Computed values

Formula, Space group, System, Method, Result
HfZrSi4C6, "Cm, no. 8", -, MACE-MPA-0 (machine-learned potential), energy of formation -0.04 eV/atom
CsRb3Cu2Sn2, "Pm, no. 6", -0.5% biaxial strain in the (010) plane, r2SCAN meta-GGA, "density of states within about 0.2 eV of the Fermi level 0.670 states/eV per atom; energy relative to the unstrained cell 0.224 meV/atom; mean in-plane stress, positive in tension -0.143 GPa"
Au7Ge, "Fm-3m, no. 225", -, GGA-PBEsol, volume 17.4 Å³/atom
BaMg2Si2O7, "C2/c, no. 15", +4.5% biaxial strain in the (001) plane, GGA-PBEsol, calculated smallest direct gap 4.370 eV
MnFe3Al2, "P-3m1, no. 164", -, SevenNet-l3i5 (machine-learned potential), energy of formation -0.28 eV/atom
MoPd5, "Cmmm, no. 65", -, r²SCAN+rVV10, volume 14.7 Å³/atom
Fe5Ge, "P-3m1, no. 164", -, DFT-LDA, density of states within about 0.2 eV of the Fermi level 0.915 states/eV per atom; spin polarisation near the Fermi level -18.90 %; largest spin moment on one atom 2.394 μB
Hf2FeN, "P63/mmc, no. 194", -, r2SCAN meta-GGA, density of states within about 0.2 eV of the Fermi level 0.371 states/eV per atom; spin polarisation near the Fermi level 25.05 %; largest spin moment on one atom 2.067 μB